Computed values

When gaseous OsO (name: osmium monoxide) is calculated with ωB97M-V//ωB97X-D3(BJ) (remark: a ground state's spin is unsure; spin-contaminated; lacks the spin-orbit correction), the Os 6s AO contribution to the ionized MO (vertical ionization) is 66 %, the Os 5d AO contribution to the ionized MO (vertical ionization) is 26 %, the O 2p AO contribution to the ionized MO (vertical ionization) is 5 % and the r.m.s. radius of the orbital that loses an electron on vertical ionisation is 1.6 angstrom.